Computed values

Q: What does PET-OMAD-S (machine-learned potential) give for hcp ruthenium (remark: without LO-TO splitting)?
A: The highest optical phonon frequency at Γ is 255 cm^-1.

Task: estimate the r2SCAN+D3(BJ) result for MgRh5 in R32 (at 6 GPa).
Answer: DOS within ~0.2 eV of EF 1.302 states/eV per atom

Q: What does WC give for ZrNi2P2 in I4/mmm?
A: The DOS within ~0.2 eV of EF is 0.392 states/eV per atom.

Task: estimate the DD-PBE0 result for BeCdZn2Se4 in Pmm2.
Answer: computed band gap 2.44 eV

Task: estimate the DFT-PBEsol result for Hf3Sn in Pm-3n.
Answer: bulk modulus B 118 GPa

Q: What does rVV10 give for indium monoselenide in R-3m (remark: without LO-TO splitting)?
A: The highest optical phonon frequency at Γ is 210 cm^-1.
In the lab, InSe (γ (3R), R3m) shows a highest zone-centre phonon of 225 cm⁻¹ (single crystal, A1 nonpolar mode, Raman scattering).

Q: What does RPA@r2SCAN give for alpha-sodium cobalt oxide?
A: The formation enthalpy is -1.53 eV atom⁻¹.

Task: estimate the DFT-PBEsol result for Mo2S3Se in Imm2.
Answer: atomic volume 18.2 Å³ per atom

Task: estimate the DFT-PBEsol result for Ge3TiO8 in Pmmm.
Answer: computed band gap 1.29 eV

Q: What does rVV10 give for Zr2S2SeTe in P3m1 ((0001) plane strained biaxially by +1.5%, remaining dimensions unchanged)?
A: The DOS within ~0.2 eV of EF is 0.285 states/eV per atom, the strain-induced change in total energy is 3.988 meV atom⁻¹ and the average in-plane stress (tensile positive) is 1.589 GPa.

Q: What does r2SCAN+SOC give for TiRh2 in Cmmm (-0.5% isotropic strain within the (001) plane)?
A: The atomic volume is 14.2 Å³ per atom.

Task: estimate the DFT-HSE06 result for MgCu2SiSTe3 in Cm.
Answer: computed direct gap Eg,dir 1.777 eV and harmonic average of the effective mass of holes over crystal directions 0.359 m_0

Task: estimate the r2SCAN+D3(BJ)-ATM result for dicopper antimonide in Fm-3m.
Answer: DOS within ~0.2 eV of EF 0.355 states/eV per atom and mean Fermi velocity ⟨vF⟩ 9.491 10⁵ m/s

Q: What does MACE-MPA-0 (machine-learned potential) give for Rb2ZnCl2Br2 in I4/mmm?
A: The C44 is 5.00 GPa, the polycrystalline Poisson's ratio ν (Hill average) is 0.295, the longitudinal wave velocity of the polycrystalline aggregate is 2.727 km s⁻¹, the shear sound speed (polycrystalline) is 1.470 km s⁻¹ and the Debye temperature derived from elastic moduli is 154.0 K.

Task: estimate the DFT-PBEsol result for Ca4As2ClI in R-3m.
Answer: harmonic average of the effective mass of holes over crystal directions 0.556 m_0, Hill shear modulus 20.59 GPa, isotropic Young's modulus in the Voigt–Reuss–Hill (VRH) scheme 51.55 GPa, C11 70.32 GPa and C12 23.43 GPa

Q: What does DFT-HSE06 give for Ti2PtPdGa2 in P-6m2?
A: The computed band gap is 0.00 eV.

Q: What does DFT-r2SCAN give for Sc2MgZn in P4/mmm?
A: The phonon contribution to the basal-plane electrical resistivity at 300 K is 43.69 μΩ·cm, the e-ph resistivity at 300 K (I ∥ c) is 37.36 μΩ·cm, the λep is 0.314 and the mean free path of electrons at 300 K is 4.497 nm.

Task: estimate the MS0 result for Sr2LuPO6 in Fm-3m.
Answer: electron effective mass 0.78 m_0

Task: estimate the r2SCAN+D3(BJ) result for BaSrZnSi in R3m (on the lattice of BaSrZnAl).
Answer: DOS within ~0.2 eV of EF 0.421 states/eV per atom and mean Fermi velocity ⟨vF⟩ 2.377 10⁵ m/s

Task: estimate the rVV10 result for ZrSnSSe3 in P3m1 (remark: without LO-TO splitting).
Answer: highest optical phonon frequency at Γ 285 cm^-1

Q: What does DFT-r2SCAN give for CdNbPd2 in P4/mmm?
A: The atomic volume is 16.5 Å³ per atom.

Task: estimate the DFT-PBEsol result for CaScSe2 in R-3m.
Answer: atomic volume 22.0 Å³ per atom

Q: What does PET-OMat-S (machine-learned potential) give for Ga3AlN3Sb in R3m?
A: The C44 is 48.16 GPa, the polycrystalline Poisson's ratio ν (Hill average) is 0.290, the longitudinal wave velocity of the polycrystalline aggregate is 5.739 km s⁻¹, the shear sound speed (polycrystalline) is 3.122 km s⁻¹ and the Debye temperature derived from elastic moduli is 417.9 K.

Task: estimate the PET-OMAD-S (machine-learned potential) result for LiIn2SbTe2 in I-4m2.
Answer: lowest zone-center optical phonon frequency (negative if imaginary) 37.90 cm^-1

Q: What does DFT-HSE06 give for CrCdInF6 in P312 (at the lattice parameters of MoCdInF6)?
A: The magnetic moment per atom is 0.33 Bohr magnetons per atom.

Task: estimate the DFT-r2SCAN result for TiVGe2Si2 in C2.
Answer: electron-phonon resistivity at 300 K 17.9 μΩ·cm

Task: estimate the WC result for NbRhPb in F-43m.
Answer: electron effective mass 0.21 m_0

Q: What does SevenNet-l3i5 (machine-learned potential) give for HfMoGe in Pnma (+0.5% uniaxial deformation along [010]) (remark: without LO-TO splitting)?
A: The highest optical phonon frequency at Γ is 271 cm^-1.

Q: What does PET-OMat-S (machine-learned potential) give for Pd2AgGa in I4/mmm?
A: The lowest zone-center optical phonon frequency (negative if imaginary) is 108.0 cm^-1.

Task: estimate the DFT-PBEsol result for PdIn in Pm-3m (+2.25% uniaxial strain along [111]).
Answer: DOS within ~0.2 eV of EF 0.355 states/eV per atom, mean Fermi velocity ⟨vF⟩ 9.882 10⁵ m/s, strain-induced change in total energy 3.646 meV atom⁻¹ and uniaxial tensile stress (negative in compression) 3.098 GPa

Q: What does DFT-PBEsol give for LaPtNi in Imma?
A: The lowest zone-center optical phonon frequency (negative if imaginary) is 71.58 cm^-1, the λep is 0.227 and the mean free path of electrons at 300 K is 7.111 nm.

Q: What does DFT (LDA) give for MnFeIn2 in P4/mmm?
A: The DOS within ~0.4 eV of EF is 1.005 states/eV per atom, the spin polarization P close to the Fermi level is -48.61 % and the maximum local spin moment is 2.812 μB.